η-Ti3N2 (external pressure of 5 GPa) was studied in HSE06 hybrid DFT, where its wavenumber of the lowest-lying optical phonon at the Brillouin zone centre (negative if imaginary) equals 170.7 1/cm.

Within r2SCAN+SOC, Ag2ZnTiS4 (silver zinc titanium sulfide) [I-4] is found to have an average volume per atom of 21.8 Å^3/atom.

Within r2SCAN meta-GGA, YZr2N3 (yttrium zirconium nitride) [P-3m1] is found to have an average volume per atom of 12.8 Å^3/atom.

Within HSE06 hybrid DFT, Pd3Cd intermetallic [Pm-3m] (remark: doubtful) is found to have a ⟨vF⟩ of 4.205 10⁵ m/s.